{"formula": "amorphous gallium-zinc oxide (1:5 Ga:Zn)", "case": "O atom (neighbours Zn at 1.91 Å (which has 4 O), Zn at 1.97 Å (4 O), Zn at 1.99 Å (4 O), Zn at 2.05 Å (5 O)), defect-free, quenched sample 1, 1 eV broadening, energy scale calibrated to ZnO's measured peak", "xc": "r²SCAN with a full core hole", "remark": "not checked against measurements; a learned potential made the glass", "peak cross-section of the O K-edge absorption (1st of 2 peaks) [Mb]": 0.86, "peak cross-section of the O K-edge absorption (2nd of 2 peaks) [Mb]": 1.24}
{"formula": "a-InGaZnO₄ (low density, 5.53 g/cc)", "case": "O atom (neighbours Ga at 1.87 Å (which has 4 O), In at 2.02 Å (5 O), In at 2.14 Å (5 O)), defect-free, quenched sample 5, rearranged to a lower form, 1 eV broadening, energy scale calibrated to ZnO's measured peak", "xc": "r²SCAN with half a core hole", "remark": "not checked against measurements; a learned potential made the glass", "peak cross-section of the O K-edge absorption (1st of 4 peaks) [Mb]": 0.86, "peak cross-section of the O K-edge absorption (2nd of 4 peaks) [Mb]": 0.88, "peak cross-section of the O K-edge absorption (3rd of 4 peaks) [Mb]": 0.99, "peak cross-section of the O K-edge absorption (4th of 4 peaks) [Mb]": 0.46}
{"formula": "amorphous In-Ga-Zn oxide (In:Ga:Zn = 3:1:2)", "case": "O atom (neighbours Zn at 2.04 Å (which has 5 O), In at 2.10 Å (5 O), In at 2.18 Å (5 O), In at 2.28 Å (5 O); 2.36 Å from the defect) at an O vacancy (charge +2; the missing O was bonded to 4 In; nearest metals In at 2.3 Å, In at 2.4 Å, In at 2.5 Å, In at 2.6 Å and Ga at 3.5 Å), 1 eV broadening, energy scale calibrated to ZnO's measured peak", "xc": "r²SCAN with half a core hole", "remark": "not checked against measurements; a learned potential made the glass", "peak cross-section of the O K-edge absorption (1st of 5 peaks) [Mb]": 1.09, "peak cross-section of the O K-edge absorption (2nd of 5 peaks) [Mb]": 0.83, "peak cross-section of the O K-edge absorption (3rd of 5 peaks) [Mb]": 0.85, "peak cross-section of the O K-edge absorption (4th of 5 peaks) [Mb]": 0.60, "peak cross-section of the O K-edge absorption (5th of 5 peaks) [Mb]": 0.55}
{"formula": "amorphous mixed oxide of indium, gallium and zinc in the atomic proportions 3:2:1", "case": "mean spectrum of 8 random O atoms, defect-free, quenched sample 1, 1 eV broadening, energy scale calibrated to ZnO's measured peak", "xc": "LAK with a full core hole on r²SCAN geometries", "remark": "not checked against measurements; a learned potential made the glass", "peak cross-section of the O K-edge absorption (1st of 2 peaks) [Mb]": 0.81, "peak cross-section of the O K-edge absorption (2nd of 2 peaks) [Mb]": 0.73}
{"formula": "amorphous gallium-zinc oxide (2:1 Ga:Zn)", "case": "O atom (neighbours Ga at 1.82 Å (which has 4 O), Zn at 1.88 Å (4 O), Zn at 1.97 Å (4 O)), defect-free, quenched sample 1, 1 eV broadening, energy scale calibrated to ZnO's measured peak", "xc": "LAK with a full core hole on r²SCAN geometries", "remark": "not checked against measurements; a learned potential made the glass", "peak cross-section of the O K-edge absorption (1st of 4 peaks) [Mb]": 0.99, "peak cross-section of the O K-edge absorption (2nd of 4 peaks) [Mb]": 0.75, "peak cross-section of the O K-edge absorption (3rd of 4 peaks) [Mb]": 0.72, "peak cross-section of the O K-edge absorption (4th of 4 peaks) [Mb]": 0.49}
{"formula": "amorphous gallium-zinc oxide (1:1 Ga:Zn)", "case": "O atom (neighbours Ga at 1.82 Å (which has 3 O), Ga at 1.89 Å (4 O), Zn at 1.93 Å (3 O); 2.92 Å from the defect) at an O vacancy (charge +2; the missing O was bonded to 2 Ga and 2 Zn; nearest metals Ga at 2.5 Å, Zn at 2.6 Å, Zn at 3.0 Å, Ga at 3.1 Å and Zn at 3.1 Å), 1 eV broadening, energy scale calibrated to ZnO's measured peak", "xc": "LAK with a full core hole on r²SCAN geometries", "remark": "not checked against measurements; a learned potential made the glass", "peak cross-section of the O K-edge absorption (1st of 3 peaks) [Mb]": 1.29, "peak cross-section of the O K-edge absorption (2nd of 3 peaks) [Mb]": 0.75, "peak cross-section of the O K-edge absorption (3rd of 3 peaks) [Mb]": 0.41}
{"formula": "amorphous mixed oxide of indium, gallium and zinc in the atomic proportions 4:1:1", "case": "O atom (neighbours In at 2.16 Å (which has 6 O), In at 2.16 Å (6 O), In at 2.23 Å (6 O), In at 2.24 Å (6 O)), defect-free, quenched sample 7, 1 eV broadening, energy scale calibrated to ZnO's measured peak", "xc": "LAK with a full core hole on r²SCAN geometries", "remark": "not checked against measurements; a learned potential made the glass", "peak cross-section of the O K-edge absorption (1st of 2 peaks) [Mb]": 0.94, "peak cross-section of the O K-edge absorption (2nd of 2 peaks) [Mb]": 0.80}
{"formula": "amorphous In-Ga-Zn oxide (In:Ga:Zn = 5:1:6)", "case": "O atom (neighbours Zn at 1.94 Å (which has 4 O), Zn at 1.94 Å (4 O), In at 2.14 Å (6 O); 3.61 Å from the defect) at an O vacancy (charge 0; the missing O was bonded to 1 In and 3 Zn; nearest metals In at 1.8 Å, Zn at 1.9 Å, Zn at 2.1 Å, Zn at 2.7 Å and Zn at 3.7 Å), 1 eV broadening, energy scale calibrated to ZnO's measured peak", "xc": "LAK with a full core hole on r²SCAN geometries", "remark": "not checked against measurements; a learned potential made the glass", "peak cross-section of the O K-edge absorption (1st of 4 peaks) [Mb]": 0.95, "peak cross-section of the O K-edge absorption (2nd of 4 peaks) [Mb]": 0.65, "peak cross-section of the O K-edge absorption (3rd of 4 peaks) [Mb]": 0.40, "peak cross-section of the O K-edge absorption (4th of 4 peaks) [Mb]": 0.45}
{"formula": "amorphous Ga-Zn oxide (Ga:Zn = 5:1)", "case": "O atom (neighbours Ga at 1.81 Å (which has 4 O), Ga at 1.89 Å (5 O), Ga at 2.03 Å (5 O); 2.26 Å from the defect) at an O vacancy (charge +2; the missing O was bonded to 3 Ga; nearest metals Ga at 2.2 Å, Ga at 2.5 Å, Ga at 2.6 Å, Ga at 3.1 Å and Zn at 3.1 Å), 1 eV broadening, energy scale calibrated to ZnO's measured peak", "xc": "r²SCAN with half a core hole", "remark": "not checked against measurements; a learned potential made the glass", "peak cross-section of the O K-edge absorption (1st of 3 peaks) [Mb]": 1.06, "peak cross-section of the O K-edge absorption (2nd of 3 peaks) [Mb]": 0.92, "peak cross-section of the O K-edge absorption (3rd of 3 peaks) [Mb]": 0.51}
{"formula": "amorphous indium-zinc oxide (2:1 In:Zn)", "case": "O atom (neighbours In at 2.13 Å (which has 5 O), In at 2.14 Å (5 O), In at 2.14 Å (5 O), In at 2.38 Å (6 O)), defect-free, quenched sample 7, rearranged to a lower form, 1 eV broadening, energy scale calibrated to ZnO's measured peak", "xc": "r²SCAN with half a core hole", "remark": "not checked against measurements; a learned potential made the glass", "peak cross-section of the O K-edge absorption (1st of 3 peaks) [Mb]": 1.24, "peak cross-section of the O K-edge absorption (2nd of 3 peaks) [Mb]": 0.93, "peak cross-section of the O K-edge absorption (3rd of 3 peaks) [Mb]": 0.41}
{"formula": "amorphous indium-gallium oxide (2:1 In:Ga)", "case": "O atom (neighbours Ga at 1.83 Å (which has 5 O), In at 2.03 Å (5 O), In at 2.14 Å (5 O)), defect-free, quenched sample 4, 1 eV broadening, energy scale calibrated to ZnO's measured peak", "xc": "r²SCAN with a full core hole", "remark": "not checked against measurements; a learned potential made the glass", "peak cross-section of the O K-edge absorption (1st of 4 peaks) [Mb]": 0.82, "peak cross-section of the O K-edge absorption (2nd of 4 peaks) [Mb]": 0.93, "peak cross-section of the O K-edge absorption (3rd of 4 peaks) [Mb]": 0.73, "peak cross-section of the O K-edge absorption (4th of 4 peaks) [Mb]": 0.36}
{"formula": "amorphous In-Ga oxide (In:Ga = 1:5)", "case": "O atom (neighbours Ga at 1.88 Å (which has 5 O), Ga at 1.91 Å (5 O), Ga at 1.95 Å (5 O)), defect-free, quenched sample 2, 1 eV broadening, energy scale calibrated to ZnO's measured peak", "xc": "LAK with a full core hole on r²SCAN geometries", "remark": "not checked against measurements; a learned potential made the glass", "peak cross-section of the O K-edge absorption (1st of 4 peaks) [Mb]": 1.59, "peak cross-section of the O K-edge absorption (2nd of 4 peaks) [Mb]": 0.62, "peak cross-section of the O K-edge absorption (3rd of 4 peaks) [Mb]": 0.78, "peak cross-section of the O K-edge absorption (4th of 4 peaks) [Mb]": 0.48}
{"formula": "amorphous mixed oxide of indium, gallium and zinc in the atomic proportions 2:3:1", "case": "mean spectrum of 64 random O atoms, defect-free, 1 eV broadening, energy scale calibrated to ZnO's measured peak", "xc": "LAK with a full core hole on r²SCAN geometries", "remark": "not checked against measurements; a learned potential made the glass", "peak cross-section of the O K-edge absorption (the only peak) [Mb]": 0.92}
{"formula": "glassy Ga₂O₃", "case": "O atom (neighbours Ga at 1.87 Å (which has 4 O), Ga at 1.93 Å (4 O), Ga at 1.94 Å (5 O)), defect-free, quenched sample 6, 1 eV broadening, energy scale calibrated to ZnO's measured peak", "xc": "r²SCAN with a full core hole", "remark": "not checked against measurements; a learned potential made the glass", "peak cross-section of the O K-edge absorption (1st of 2 peaks) [Mb]": 1.39, "peak cross-section of the O K-edge absorption (2nd of 2 peaks) [Mb]": 1.08}
{"formula": "amorphous indium-zinc oxide (1:2 In:Zn)", "case": "O atom (neighbours Zn at 2.05 Å (which has 4 O), Zn at 2.07 Å (4 O), Zn at 2.07 Å (5 O), In at 2.16 Å (5 O)), defect-free, quenched sample 6, 1 eV broadening, energy scale calibrated to ZnO's measured peak", "xc": "r²SCAN with a full core hole", "remark": "not checked against measurements; a learned potential made the glass", "peak cross-section of the O K-edge absorption (1st of 4 peaks) [Mb]": 0.84, "peak cross-section of the O K-edge absorption (2nd of 4 peaks) [Mb]": 0.92, "peak cross-section of the O K-edge absorption (3rd of 4 peaks) [Mb]": 0.89, "peak cross-section of the O K-edge absorption (4th of 4 peaks) [Mb]": 0.52}
{"formula": "amorphous mixed oxide of indium, gallium and zinc in the atomic proportions 10:1:1", "case": "O atom (neighbours In at 2.07 Å (which has 5 O), In at 2.19 Å (5 O), In at 2.19 Å (6 O)), defect-free, quenched sample 5, 1 eV broadening, energy scale calibrated to ZnO's measured peak", "xc": "r²SCAN with half a core hole", "remark": "not checked against measurements; a learned potential made the glass", "peak cross-section of the O K-edge absorption (1st of 4 peaks) [Mb]": 1.23, "peak cross-section of the O K-edge absorption (2nd of 4 peaks) [Mb]": 0.64, "peak cross-section of the O K-edge absorption (3rd of 4 peaks) [Mb]": 1.06, "peak cross-section of the O K-edge absorption (4th of 4 peaks) [Mb]": 0.42}
{"formula": "amorphous indium-zinc oxide (5:1 In:Zn)", "case": "O atom (of a hydroxyl; neighbours In at 2.23 Å (which has 5 O), In at 2.23 Å (5 O), In at 2.27 Å (6 O); H at 0.988 Å; 0.99 Å from the defect) at interstitial H (charge +1; as a hydroxyl; nearest metals In at 2.6 Å, In at 2.8 Å, In at 2.9 Å, In at 2.9 Å and In at 3.1 Å), 1 eV broadening, energy scale calibrated to ZnO's measured peak", "xc": "LAK with a full core hole on r²SCAN geometries", "remark": "not checked against measurements; a learned potential made the glass", "peak cross-section of the O K-edge absorption (1st of 3 peaks) [Mb]": 0.95, "peak cross-section of the O K-edge absorption (2nd of 3 peaks) [Mb]": 1.25, "peak cross-section of the O K-edge absorption (3rd of 3 peaks) [Mb]": 0.43}
{"formula": "amorphous mixed oxide of indium, gallium and zinc in the atomic proportions 1:1:4", "case": "O atom (neighbours Ga at 1.90 Å (which has 4 O), Ga at 1.91 Å (4 O), Zn at 1.95 Å (4 O), Zn at 2.27 Å (4 O); 1.59 Å from the defect) at an O vacancy (charge +2; the missing O was bonded to 1 In, 1 Ga and 2 Zn; nearest metals Zn at 2.1 Å, Zn at 2.3 Å, Ga at 2.3 Å, In at 2.6 Å and Ga at 2.9 Å), 1 eV broadening, energy scale calibrated to ZnO's measured peak", "xc": "LAK with a full core hole on r²SCAN geometries", "remark": "not checked against measurements; a learned potential made the glass", "peak cross-section of the O K-edge absorption (1st of 3 peaks) [Mb]": 1.40, "peak cross-section of the O K-edge absorption (2nd of 3 peaks) [Mb]": 0.96, "peak cross-section of the O K-edge absorption (3rd of 3 peaks) [Mb]": 0.38}
{"formula": "amorphous indium-zinc oxide (1:5 In:Zn)", "case": "O atom (of a hydroxyl; neighbours Zn at 1.99 Å (which has 4 O), Zn at 2.04 Å (4 O), Zn at 2.10 Å (5 O); H at 0.966 Å; 0.97 Å from the defect) at interstitial H (charge +1; as a hydroxyl; nearest metals Zn at 2.3 Å, Zn at 2.4 Å, Zn at 2.4 Å, Zn at 2.5 Å and Zn at 2.9 Å), 1 eV broadening, energy scale calibrated to ZnO's measured peak", "xc": "r²SCAN with a full core hole", "remark": "not checked against measurements; a learned potential made the glass; includes a lasting rearrangement of the glass", "peak cross-section of the O K-edge absorption (1st of 5 peaks) [Mb]": 1.11, "peak cross-section of the O K-edge absorption (2nd of 5 peaks) [Mb]": 0.94, "peak cross-section of the O K-edge absorption (3rd of 5 peaks) [Mb]": 0.89, "peak cross-section of the O K-edge absorption (4th of 5 peaks) [Mb]": 0.62, "peak cross-section of the O K-edge absorption (5th of 5 peaks) [Mb]": 0.45}
{"formula": "amorphous mixed oxide of indium, gallium and zinc in the atomic proportions 1:4:1", "case": "O atom (neighbours Ga at 1.85 Å (which has 4 O), Ga at 1.91 Å (5 O), Ga at 2.05 Å (5 O); 2.34 Å from the defect) at an O vacancy (charge +2; the missing O was bonded to 1 In and 2 Ga; nearest metals Ga at 2.1 Å, Ga at 2.3 Å, Ga at 2.5 Å, In at 2.9 Å and Ga at 2.9 Å), 1 eV broadening, energy scale calibrated to ZnO's measured peak", "xc": "LAK with a full core hole on r²SCAN geometries", "remark": "not checked against measurements; a learned potential made the glass", "peak cross-section of the O K-edge absorption (1st of 3 peaks) [Mb]": 1.15, "peak cross-section of the O K-edge absorption (2nd of 3 peaks) [Mb]": 0.72, "peak cross-section of the O K-edge absorption (3rd of 3 peaks) [Mb]": 0.71}
{"formula": "amorphous mixed oxide of indium, gallium and zinc in the atomic proportions 3:1:1", "case": "O atom (of a hydroxyl; neighbours In at 2.23 Å (which has 6 O), In at 2.24 Å (6 O), Zn at 2.34 Å (6 O); H at 0.974 Å; 0.97 Å from the defect) at interstitial H (charge +1; as a hydroxyl; nearest metals In at 2.4 Å, Zn at 2.5 Å, Zn at 2.6 Å, In at 2.6 Å and In at 2.6 Å), 1 eV broadening, energy scale calibrated to ZnO's measured peak", "xc": "LAK with a full core hole on r²SCAN geometries", "remark": "not checked against measurements; a learned potential made the glass", "peak cross-section of the O K-edge absorption (1st of 2 peaks) [Mb]": 1.29, "peak cross-section of the O K-edge absorption (2nd of 2 peaks) [Mb]": 1.11}
{"formula": "amorphous mixed oxide of indium, gallium and zinc in the atomic proportions 1:3:6", "case": "O atom (neighbours Ga at 1.88 Å (which has 4 O), Zn at 2.00 Å (4 O), Zn at 2.04 Å (4 O), Zn at 2.10 Å (4 O)), defect-free, quenched sample 7, 1 eV broadening, energy scale calibrated to ZnO's measured peak", "xc": "LAK with a full core hole on r²SCAN geometries", "remark": "not checked against measurements; a learned potential made the glass", "peak cross-section of the O K-edge absorption (the only peak) [Mb]": 1.21}
{"formula": "amorphous indium-zinc oxide (1:3 In:Zn)", "case": "O atom (neighbours Zn at 1.90 Å (which has 4 O), Zn at 1.91 Å (4 O), Zn at 1.96 Å (4 O), In at 2.17 Å (6 O)), defect-free, quenched sample 5, 1 eV broadening, energy scale calibrated to ZnO's measured peak", "xc": "r²SCAN with a full core hole", "remark": "not checked against measurements; a learned potential made the glass", "peak cross-section of the O K-edge absorption (1st of 2 peaks) [Mb]": 1.22, "peak cross-section of the O K-edge absorption (2nd of 2 peaks) [Mb]": 0.90}